Computed values

According to RPBE, a single Ir atom adsorbed on Ni(111) has an adatom–Ni bond length (shortest) at the most stable site of 2.34 angstrom, a vertical adatom height in the most favourable adsorption site, referenced to the clean surface's outermost atom of 1.81 angstrom, a Bader charge at the lowest-energy site of -0.31 e, a magnitude of the adatom's Hirshfeld magnetic moment (spin only) at the lowest-energy site of 1.59 μB and an energy in the hcp hollow less that in the fcc hollow of -0.007 eV.